Calculated properties

- HfSn3S2Se6 (P3m1), I substituting for Se (site 3 of 6), 1 in 18: PBE+D3(BJ) substitution energy 0.14 eV
- Mo3RbTe3 (No. 176), Cs_Rb, 1 out of 4: WC (remark: doubtful: it includes the strain energy of another functional's geometry) substitution energy -0.14 eV
- Al2AsP (No. 115), Ge_P, 1 out of 8: TPSS (remark: doubtful: it includes the strain energy of another functional's geometry) substitution energy 2.36 eV
- Al2GaSb3 (No. 119), Si_Sb (next to 4 Al), 1 out of 15: SevenNet-0+D3(BJ) (machine-learned potential) substitution energy 0.68 eV